First-principles data

* wurtzite BeO [P63mc, No. 186], H_i, Δμ at the growth limit of lowest defect ΔHf: r2SCAN with HSE06 band edges defect formation energy at the valence band maximum (q = 0) 4.90 eV, defect formation energy at the valence band maximum (q = -1) 9.82 eV
* silver magnesium vanadium oxide AgMgVO4 [Pnma, No. 62], H_i, chemical potential limit: equilibrium with host decomposition phases: r2SCAN with HSE06 band edges defect formation energy at the valence band maximum (q = +1) -0.47 eV, defect formation energy at the valence band maximum (q = 0) 2.29 eV, defect formation energy at the valence band maximum (q = -1) 5.82 eV
* anatase TiO2 [I41/amd], interstitial Mg, in the growth that favours it most: r2SCAN with HSE06 band edges (remark: further charges may be stable) defect formation energy at the valence band maximum (q = +2) -6.13 eV, defect formation energy at the valence band maximum (q = +1) -2.51 eV, defect formation energy at the valence band maximum (q = 0) 1.12 eV
* In2Se3 [Imm2], interstitial Se, in the growth that favours it most: r2SCAN+rVV10 with HSE06 band edges (remark: further charges may be stable) defect formation energy at the valence band maximum (q = 0) 0.90 eV, defect formation energy at the valence band maximum (q = -1) 2.82 eV